First-principles data

Formula	Space group	System	Method	Remark	Result
Al2MoZr3N2	P3m1	Hf atom occupying a Zr lattice site (site 1 of 3), 1 in every 12 substituted	SOGGA11	-	density of states N(E) averaged over approximately E_F ± 0.4 eV 0.457 states/eV per atom
WNb5C3N3	P3m1	-	HSE06	-	density of states N(E) averaged over approximately E_F ± 0.4 eV 0.284 states/eV per atom
Cu9ScMg2	C2/m	neutral Mg monovacancy, 36 atoms per supercell	HSE06	-	density of states N(E) averaged over approximately E_F ± 0.4 eV 0.343 states/eV per atom
NiPt2Hf	P4/mmm	-	r2SCAN+rVV10	-	density of states N(E) averaged over approximately E_F ± 0.4 eV 0.227 states/eV per atom
Ag5IrSc6	Immm	Pt atom occupying an Ag lattice site (site 1 of 3), 1 in every 10 substituted	r²SCAN	-	density of states N(E) averaged over approximately E_F ± 0.4 eV 0.693 states/eV per atom
Nb15Ru	Pm-3m	neutral Nb vacancy (site 2 of 4), 32-atom cell	HISS	-	density of states N(E) averaged over approximately E_F ± 0.4 eV 0.902 states/eV per atom
TiCu2Al	Fm-3m	Co substituting for Al, 1 in 8	TM	-	density of states N(E) averaged over approximately E_F ± 0.4 eV 0.438 states/eV per atom; near-E_F spin polarization -6.87 %; maximum site-projected spin moment 1.666 Bohr magnetons
GaCoY	P31m	Hg atom occupying a Ga lattice site, 1 in every 9 substituted	r2SCAN+SOC	doubtful: the cells may differ in a second way, such as a distortion that only some of them made, so their differences needn't come from the stated change	density of states N(E) averaged over approximately E_F ± 0.4 eV 0.815 states/eV per atom